1. TiCoPtGa [No. 216]: r²SCAN formation energy -0.72 eV per atom
2. TlAlBr4 [P2/c]: r²SCAN+rVV10 formation energy -1.21 eV per atom
3. TiTaPdCu [No. 99]: r²SCAN formation energy -0.28 eV per atom
4. Cs$_{5}$BiH$_{2}$ [No. 63]: r²SCAN+rVV10 formation energy -0.38 eV per atom
5. Nb2W3Mo4 [P-3m1]: r²SCAN formation energy -0.10 eV per atom
6. NaTlAs$_{2}$O$_{6}$ [No. 15]: r²SCAN formation energy -1.38 eV per atom
7. Ra$_{2}$Ca$_{2}$Bi$_{2}$S [No. 139]: r²SCAN+rVV10 formation energy -1.51 eV per atom
8. ScZr$_{2}$Ag [No. 8]: r²SCAN formation energy -0.02 eV per atom
9. MgCuAgGa [F-43m]: r²SCAN formation energy -0.09 eV per atom
10. Fr3Mn2Cl7 [I4/mmm]: r²SCAN+U+rVV10 formation energy -1.99 eV per atom
11. AgPb$_{2}$PuO$_{6}$ [No. 146]: r²SCAN+U formation energy -1.58 eV per atom
12. GdAg2CrO4 [P-3m1]: r²SCAN+U formation energy -1.90 eV per atom
13. Ti$_{3}$Ni$_{4}$Ge$_{2}$Si$_{2}$ [No. 71]: r²SCAN formation energy -0.73 eV per atom
14. FeCoB [No. 69]: r²SCAN formation energy -0.21 eV per atom
15. Sc$_{6}$IrAg$_{5}$ [No. 71]: r²SCAN formation energy -0.42 eV per atom
16. SrTi$_{4}$O$_{8}$ [No. 12]: r²SCAN+U formation energy -3.22 eV per atom
17. CaI$_{2}$·8H$_{2}$O [No. 2]: r²SCAN+rVV10 formation energy -1.18 eV per atom; vs expt.: CaI2(H2O)8 (phase not stated): formation enthalpy -700.2 kcal/mol (298 K)
18. FeCo$_{2}$ [No. 139]: r²SCAN formation energy -0.14 eV per atom
19. Ba$_{2}$ZnAs$_{2}$ [No. 72]: r²SCAN+rVV10 formation energy -1.17 eV per atom
20. Ag2Zn3 [R-3m]: r²SCAN formation energy -0.01 eV per atom
21. SrIrF$_{6}$ [No. 12]: r²SCAN formation energy -2.68 eV per atom
22. Sr$_{3}$OTe$_{2}$ [No. 15]: r²SCAN+rVV10 formation energy -2.32 eV per atom
23. HfNbZn$_{2}$ [No. 123]: r²SCAN formation energy -0.17 eV per atom
24. CeAgOTe [P4/nmm]: r²SCAN formation energy -2.05 eV per atom
25. Hf$_{2}$ZrCu [No. 123]: r²SCAN formation energy -0.07 eV per atom
26. CaTm$_{2}$S$_{4}$ [No. 62]: r²SCAN formation energy -2.44 eV per atom
27. Ir2Ga2Si [P-3m1]: r²SCAN formation energy -0.49 eV per atom
28. Mg2NiH4 [C2/c]: r²SCAN formation energy -0.30 eV per atom
29. C15H10CdO6 [P2/c]: r²SCAN+rVV10 formation energy -0.41 eV per atom
30. Cs4Mn2PdF12 [I41/amd]: r²SCAN+U formation energy -2.77 eV per atom
31. Zr$_{2}$TiC$_{3}$ [No. 164]: r²SCAN formation energy -0.94 eV per atom
32. U$_{2}$Pu$_{3}$O$_{10}$ [No. 12]: r²SCAN+U formation energy -3.69 eV per atom